When a vacuum-separated HfO2 (100) slab containing 8 cation planes and constructed from the tetragonal structure (space group P42/nmc) (indexed with a = 3.6 Å, b = 3.6 Å, c = 5.2 Å, slab cell relaxed in plane, per-area values normalized to the as-cut area, no adsorbates) is calculated with r2SCAN+rVV10 (remark: not checked against measurements; the film left that phase as it relaxed, and what it became depends on the search), the average bond length d_avg of surface O coordinated to 3 metal atoms is 2.12 angstrom and the average q_Bader of surface O bound to 3 cations is -1.31 e. When a free-standing (101) film of 3 cation layers cut from tetragonal (P42/nmc) ZrO2 (indexed on a 3.6 × 3.6 × 5.2 Å cell, in-plane lattice relaxed, with areas as cut, bare) is calculated with r2SCAN+rVV10 (remark: not checked against measurements; the film left that phase as it relaxed, and what it became depends on the search), the average bond length d_avg of surface O coordinated to 3 metal atoms is 2.18 angstrom, the average q_Bader of surface O bound to 3 cations is -1.34 e, the average bond length d_avg of surface O coordinated to 4 metal atoms is 2.18 angstrom and the average q_Bader of surface O bound to 4 cations is -1.35 e. We ran r2SCAN+rVV10 on a free-standing (-111) film of 5 cation layers cut from monoclinic (P21/c) Hf0.5Zr0.5O2 (Hf and Zr in alternate planes, with 6 H2O taken up on each face per 44 Å² cell) (remark: not checked against measurements; some molecules are loosely bound and turn easily; sensitive to the arrangement of H) and found that its ⟨dM–O⟩ for μ_3-O at the lower-E_vac surface is 2.12 angstrom, its mean Bader charge on O atoms coordinated by 3 cations on the lower-vacuum-level face is -1.32 e, its ⟨dM–O⟩ for μ_4-O at the lower-E_vac surface is 2.18 angstrom, its mean Bader charge on O atoms coordinated by 4 cations on the lower-vacuum-level face is -1.35 e, its mean bond length of OH with 1 nearest-neighbour cation at the face of lower vacuum energy is 2.22 angstrom and its average OH Bader charge on the termination with the lower vacuum level (species bound to 1 cation) is -0.71 e.